{"formula": "(111)-oriented L12 ZrAl3 surface", "case": "9.4 Å thick", "xc": "LDA", "remark": "doubtful: it includes the strain energy of another functional's geometry", "surface energy per unit area [J m-2]": 1.3}
{"formula": "(10-10)-oriented Hf2AlB6 surface", "sg": "P6/mmm, #191", "case": "13.9 Å thick", "xc": "mBEEF", "remark": "doubtful: it includes the strain energy of another functional's geometry", "surface energy per unit area [J m-2]": 3.3}
{"formula": "Nb4W3Mo2", "sg": "P-3m1", "case": "(10-10) surface, 15.6 Å film", "xc": "SevenNet-l3i5 (machine-learned potential)", "surface energy per unit area [J m-2]": 3.1}
{"formula": "(10-10)-oriented Ba7Sr4Ca surface", "sg": "P-3m1, #164", "case": "17.5 Å thick", "xc": "LDA", "remark": "doubtful: it includes the strain energy of another functional's geometry", "surface energy per unit area [J m-2]": 0.6}
{"formula": "(100)-oriented CsTl2NbTe4 surface", "sg": "I-42m, #121", "case": "20.5 Å thick", "xc": "HSE06", "surface energy per unit area [J m-2]": 0.1}
{"formula": "(001)-oriented FeAl surface", "sg": "Imma, #74", "case": "12.2 Å thick", "xc": "PBEsol", "surface energy per unit area [J m-2]": 1.9}
{"formula": "Li2ZrF6", "sg": "P-31m", "case": "(10-11) surface, 6.3 Å film", "xc": "PET-OMat-S (machine-learned potential)", "surface energy per unit area [J m-2]": 0.3}
{"formula": "(10-10)-oriented Hf2VN3 surface", "sg": "P-3m1, #164", "case": "8.1 Å thick", "xc": "HSE12+SOC", "remark": "doubtful: it includes the strain energy of another functional's geometry", "surface energy per unit area [J m-2]": 2.3}